Computed values

Calculations on CdHg2Te3 in Imm2 with revPBE+D3(BJ) yield a calculated band gap of 0.0 eV.
With DFT-PBE, we obtain for B2 CoFe in Pm-3m, #221 a net magnetization of 2.3 Bohr magnetons per atom. Experiment gives it a saturation moment per atom of 2.5 μB (0 K).
With LAK, we obtain for the (110) face of orthorhombic hafnium tin sulfide (HfSnS₄) in Imma, #74 (slab thickness = 10.3 Å) an electron affinity of 4.9 eV.
Calculations on tetragonal SnHf₂SiO₈ in I-4m2, #119 with DFT-PBEsol yield a mean electronic dielectric constant ε∞ of 4.343, a zero-frequency electronic refractive index (directional average) of 2.084 and a Δn (ne − no) of 0.130.
Calculations on CaMg2 in P63/mmc with DFT (LDA) yield a N(E) within ~0.4 eV of EF of 0.685 states/eV per atom.
Calculations on the (10-10) surface of Ni2Ge in P63/mmc (3.4 Å film) with DFT-PBEsol yield a work function φ of 4.6 eV.
Calculations on SiGe3N4O2 in P1 with PBE+D3(BJ) (remark: doubtful: it includes the strain energy of another functional's geometry) yield a ΔEf of -0.8 eV/atom.
With PET-MAD-S 1.6 (machine-learned potential), we obtain for the (11-20) face of rhombohedral RuIr intermetallic in R-3m, #166 (slab thickness = 8.1 Å) a specific surface energy of 3.1 J m⁻².